{"formula": "gas-phase protolysis Ti(CH3)2Cp2 + HCOOH → Ti(HCOO)(CH3)2Cp + CpH", "xc": "ωB97M-V//ωB97X-D3(BJ)", "remark": "this method missed its lab check on activation energies; part of the path wasn't followed, so the barrier may be higher", "enthalpy of the singlet transition state relative to the separated reactants at 298 K [kJ mol⁻¹]": 98.0}
{"formula": "gas-phase reaction of RhCl3 with HBr giving the oxidative-addition product RhHBrCl3", "xc": "PW6B95-D3(BJ)//ωB97X-D3(BJ)", "remark": "the same calculation in ωB97M-V missed its lab check on activation energies; a ground state's spin is unsure", "enthalpy of activation at 298 K (triplet pathway, from separated reactants) [kJ mol⁻¹]": 56.9}
{"formula": "gas-phase formation of TiClF3 and HCl from TiCl2F2 and HF by protonolysis", "xc": "ωB97M-V//ωB97X-D3(BJ)", "remark": "this method missed its lab check on activation energies", "enthalpy of the singlet transition state relative to the separated reactants at 298 K [kJ mol⁻¹]": 22.1}
{"formula": "the gas-phase protolysis GeCl(OH)3 + H2O → Ge(OH)4 + HCl", "xc": "CCSD(T)//ωB97X-D3(BJ)", "remark": "the same calculation in ωB97M-V missed its lab check on activation energies; its basis overbinds saddles with such heavy atoms, so the barrier is probably too low", "enthalpy of the singlet transition state relative to the separated reactants at 298 K [kJ mol⁻¹]": 46.1}
{"formula": "gas-phase ligand-exchange reaction SiH3N(CH3)2 + TiCl4 → SiH2ClN(CH3)2 + TiHCl3", "xc": "PBE0-D3(BJ)//ωB97X-D3(BJ)", "remark": "not checked against measurements; the saddle lies below the separated products", "enthalpy of the singlet transition state relative to the separated reactants at 298 K [kJ mol⁻¹]": 37.6}
{"formula": "gas-phase insertion Ti(CH3)2Cp2 + SiF2 → Ti(SiF2CH3)(CH3)Cp2", "xc": "PW6B95-D3(BJ)//ωB97X-D3(BJ)", "remark": "the same calculation in ωB97M-V missed its lab check on activation energies", "enthalpy of the singlet transition state relative to the separated reactants at 298 K [kJ mol⁻¹]": -11.9}
{"formula": "gas-phase formation of MoH3(O)Cl and HCl from MoH2(O)Cl2 and H2 by protonolysis", "xc": "PW6B95-D3(BJ)//ωB97X-D3(BJ) (ωB97X-V for some structures)", "remark": "the same calculation in ωB97M-V missed its lab check on activation energies", "enthalpy of the singlet transition state relative to the separated reactants at 298 K [kJ mol⁻¹]": 127.8}
{"formula": "gas-phase reaction of CpNi(η³-C3H5) with SiH(CH3)3 to give CpNiH and Si(CH2CHCH2)(CH3)3", "xc": "PW6B95-D3(BJ)//ωB97X-D3(BJ)", "remark": "not checked against measurements", "enthalpy of activation at 298 K (triplet pathway, from separated reactants) [kJ mol⁻¹]": 113.3}
{"formula": "reaction ZrCl4(g) + Si2Cl6(g) → Zr(SiCl3)Cl3(g) + SiCl4(g)", "xc": "r2SCAN-D4//ωB97X-D3(BJ)", "remark": "not checked against measurements", "enthalpy of the singlet transition state relative to the separated reactants at 298 K [kJ mol⁻¹]": 182.4}
{"formula": "gas-phase formation of Mo(CH3O)I3 and HI from MoI4 and CH3OH by protonolysis", "xc": "r2SCAN-D4//ωB97X-D3(BJ)", "remark": "the same calculation in ωB97M-V missed its lab check on activation energies", "enthalpy of activation at 298 K (triplet pathway, from separated reactants) [kJ mol⁻¹]": 24.2}
{"formula": "the gas-phase protolysis MgCp2 + CH3OH → Mg(CH3O)Cp + CpH", "xc": "ωB97M-V//ωB97X-D3(BJ)", "remark": "this method missed its lab check on activation energies; the saddle lies below the separated products", "enthalpy of the singlet transition state relative to the separated reactants at 298 K [kJ mol⁻¹]": 18.1}
{"formula": "the gas-phase ligand exchange InCl3 + SiH(CH3)3 → InHCl2 + SiCl(CH3)3", "xc": "PW6B95-D3(BJ)//ωB97X-D3(BJ)", "remark": "not checked against measurements", "enthalpy of the singlet transition state relative to the separated reactants at 298 K [kJ mol⁻¹]": 45.1}
{"formula": "gas-phase protolysis Ru(Me-amd)2(CO)2 + HCOOH → Ru(Me-amd)(HCOO)(CO)2 + HMe-amd", "case": "HMe-amd: N,N'-dimethylacetamidine, Me-amd: N,N'-dimethylacetamidinate", "xc": "PW6B95-D3(BJ)//ωB97X-D3(BJ)", "remark": "the same calculation in ωB97M-V missed its lab check on activation energies", "enthalpy of the singlet transition state relative to the separated reactants at 298 K [kJ mol⁻¹]": 12.5}
{"formula": "gas-phase addition pathway from Nb((CH3)3CN)(N(CH3)2)3 + CH3OH to Nb((CH3)3CNH)(N(CH3)2)3(CH3O)", "xc": "PBE0-D3(BJ)//ωB97X-D3(BJ)", "remark": "not checked against measurements", "enthalpy of the singlet transition state relative to the separated reactants at 298 K [kJ mol⁻¹]": 14.1}
{"formula": "the gas-phase abstraction Ti(CH3)Cl3 + Cl → Ti(CH2)Cl3 + HCl", "xc": "CCSD(T)//ωB97X-D3(BJ)", "remark": "the same calculation in ωB97M-V missed its lab check on activation energies; its basis overbinds saddles with such heavy atoms, so the barrier is probably too low", "enthalpy of activation at 298 K (doublet pathway, from separated reactants) [kJ mol⁻¹]": 1.8}
{"formula": "gas-phase reaction of IrH(CO)3 with CH4 giving the oxidative-addition product IrH2(CH3)(CO)3", "xc": "PW6B95-D3(BJ)//ωB97X-D3(BJ)", "remark": "the same calculation in ωB97M-V missed its lab check on activation energies", "enthalpy of the singlet transition state relative to the separated reactants at 298 K [kJ mol⁻¹]": 108.4}
{"formula": "Rh(C2H4)2(acac) + CH3CH2I → Rh(C2H4)2(C2H5)(acac)I (gas phase, oxidative addition)", "case": "acac: acetylacetonate", "xc": "PBE0-D3(BJ)//ωB97X-D3(BJ)", "remark": "the same calculation in ωB97M-V missed its lab check on activation energies; backside and radical paths weren't searched", "enthalpy of the singlet transition state relative to the separated reactants at 298 K [kJ mol⁻¹]": 135.7}
{"formula": "the gas-phase protolysis SnCl4 + H2O2 → Sn(OOH)Cl3 + HCl", "xc": "PW6B95-D3(BJ)//ωB97X-D3(BJ)", "remark": "the same calculation in ωB97M-V missed its lab check on activation energies", "enthalpy of the singlet transition state relative to the separated reactants at 298 K [kJ mol⁻¹]": 66.3}
{"formula": "abstraction ReCl5(g) + CH3(g) → ReCl4(g) + CH3Cl(g)", "xc": "ωB97M-V//ωB97X-D3(BJ)", "remark": "this method missed its lab check on activation energies; strong spin-orbit coupling is left out", "ΔH_act at 298 K (quartet PES, separated reactants as zero) [kJ mol⁻¹]": 8.8}
{"formula": "gas-phase formation of Ta(CH3O)4Cl and HCl from Ta(CH3O)3Cl2 and CH3OH by protonolysis", "xc": "PW6B95-D3(BJ)//ωB97X-D3(BJ)", "remark": "the same calculation in ωB97M-V missed its lab check on activation energies; the saddle lies below the separated products", "enthalpy of the singlet transition state relative to the separated reactants at 298 K [kJ mol⁻¹]": -2.2}
{"formula": "gas-phase protolysis Sc(Me-amd)Cp2 + HI → Sc(Me-amd)CpI + CpH", "case": "Me-amd: N,N'-dimethylacetamidinate", "xc": "ωB97M-V//ωB97X-D3(BJ)", "remark": "this method missed its lab check on activation energies", "enthalpy of the singlet transition state relative to the separated reactants at 298 K [kJ mol⁻¹]": 42.6}
{"formula": "gas-phase protolysis Rh(EtCp)(cod) + HCl → Rh(cod)Cl + EtCpH", "case": "EtCpH: 1-ethylcyclopentadiene, cod: 1,5-cyclooctadiene", "xc": "r2SCAN-D4//ωB97X-D3(BJ)", "remark": "the same calculation in ωB97M-V missed its lab check on activation energies; the saddle lies below the separated products", "enthalpy of the singlet transition state relative to the separated reactants at 298 K [kJ mol⁻¹]": 46.3}
{"formula": "gas-phase oxidative addition RhCp + H2S → RhHCp(SH)", "xc": "PBE0-D3(BJ)//ωB97X-D3(BJ)", "remark": "the same calculation in ωB97M-V missed its lab check on activation energies; spin-contaminated", "enthalpy of the singlet transition state relative to the separated reactants at 298 K [kJ mol⁻¹]": -70.2}
{"formula": "gas-phase ligand-exchange reaction WH3Cl3 + SiH4 → WH4Cl2 + SiH3Cl", "xc": "PW6B95-D3(BJ)//ωB97X-D3(BJ)", "remark": "not checked against measurements", "enthalpy of the singlet transition state relative to the separated reactants at 298 K [kJ mol⁻¹]": 59.6}